When Sb2Te2Se on GaSe is calculated with r2SCAN+rVV10, the interlayer binding energy is 13.4 meV/Å^2, the van der Waals gap is 3.62 angstrom and the interface dipole potential step is 0.0344 eV.